Computed values

Hg$_{2}$ZnTe$_{3}$ [No. 9]; PET-MAD-S 1.6 (machine-learned potential); G$_{VRH}$: 16.10 GPa; Young's modulus (Voigt–Reuss–Hill average): 42.84 GPa; highest zone-center phonon frequency of the computed cell: 174.8 cm^-1; Poisson's ratio (Hill): 0.330; longitudinal wave velocity of the polycrystalline aggregate: 2.984 km s⁻¹; speed of sound (shear waves, polycrystal): 1.502 km s⁻¹
CaAg3 [Pm-3m]; r2SCAN (remark: doubtful); density of states N(E) averaged over approximately E$_{F}$ ± 0.4 eV: 0.421 states/eV per atom
K$_{5}$CuSb$_{2}$ [No. 166], Pb$_\text{Cu}$ defect, under +1.2% of biaxial strain in the (0001) plane (on the ordered crystal's own axes), 25% Pb; rev-vdW-DF2+U; net spin magnetisation per cell: 0.998 μ_B; maximum site-projected spin moment: 0.285 μ_B
RhPb2 [I4/mcm], (101) surface, 6.6 Å film; PET-OMat-S (machine-learned potential); surface formation energy: 0.55 J/m²
Na$_{3}$Li$_{2}$ReO$_{6}$ [No. 5]; PBEsol; Na$_{5}$ReO$_{6}$–Li$_{5}$ReO$_{6}$ mixing energy (C2/m endmembers as reference): 27.42 meV per atom
high-temperature clinoenstatite (MgSiO3) [C2/c], (001) surface, 7.4 Å film; PBEsol; surface formation energy: 1.28 J/m²
Hf2Ti2C3N [R-3m], (11-20) surface, 6.3 Å film; PBEsol; work function φ: 3.43 eV
TlBiF$_{4}$ [No. 113]; PBEsol; effective mass of electrons: 0.85 mₑ